compound & space group & theory & formation energy [eV/atom] \\
\hline
NaSbS2 & R-3m & GGA-PBEsol & -0.69 \\